Computed values

Compound, Space group, Case, Theory, Remark, Highest optical phonon frequency at Γ [cm⁻¹]
CaO3, Aea2, -, r2SCAN, without LO-TO splitting, 928
LaScGa2 intermetallic, P4/mmm, "+1% [001] uniaxial strain, lateral dimensions fixed", PBEsol, without LO-TO splitting, 199
Hg4STe3, P3m1, -, PBEsol, without LO-TO splitting, 239
Ba2InTaO6, Fm-3m, -, r2SCAN, without LO-TO splitting, 817
SrMgAg5 intermetallic, I-4m2, -, PET-OMat-S (machine-learned potential), without LO-TO splitting, 249
Ba2VO4, I4/mmm, -, r2SCAN, without LO-TO splitting, 558
LiScRhP (lithium scandium rhodium phosphide), F-43m, -, PET-MAD-S 1.6 (machine-learned potential), without LO-TO splitting, 370
PoTeSe4, P2/m, "+3.6% shear, axes [100] and [010]", r2SCAN+D3(BJ), without LO-TO splitting, 214